Calculated properties

We ran r2SCAN+rVV10 on CeRu2Si2 (I4/mmm) and found that its magnetization M is 0.2 Bohr magnetons per atom.
We ran revTPSS on Ti2WCo9 (R3m) and found that its magnetization M is 0.0 Bohr magnetons per atom.